{"formula": "La4SiAs2Se", "sg": "No. 10", "xc": "r2SCAN+rVV10", "formation energy [eV/atom]": -1.69}
{"formula": "C17H11NO", "sg": "No. 2", "xc": "r2SCAN+rVV10", "formation energy [eV/atom]": 0.01}
{"formula": "K2AgMgF6", "sg": "No. 123", "xc": "r²SCAN", "formation energy [eV/atom]": -2.78}
{"formula": "K2NaUSe4", "sg": "No. 10", "xc": "r2SCAN+rVV10", "formation energy [eV/atom]": -1.46}
{"formula": "CaAl3", "sg": "No. 59", "xc": "r²SCAN", "formation energy [eV/atom]": -0.22}
{"formula": "ErAcPdSe3", "sg": "No. 11", "xc": "r2SCAN+rVV10", "formation energy [eV/atom]": -1.88}
{"formula": "Pd4BiAs", "sg": "No. 11", "xc": "r²SCAN", "formation energy [eV/atom]": -0.26}
{"formula": "RbLi2MoBr8", "sg": "No. 2", "xc": "r2SCAN+U+rVV10", "formation energy [eV/atom]": -1.09}
{"formula": "Sc2Pd3Cu3", "sg": "No. 47", "xc": "r²SCAN", "formation energy [eV/atom]": -0.51}
{"formula": "In3PuCl6", "sg": "No. 14", "xc": "r2SCAN+U", "formation energy [eV/atom]": -1.54}
{"formula": "Na2CuCdF6", "sg": "No. 14", "xc": "r2SCAN+U", "formation energy [eV/atom]": -2.50}
{"formula": "Fr2AgMoCl6", "sg": "No. 225", "xc": "r2SCAN+U+rVV10", "formation energy [eV/atom]": -1.62}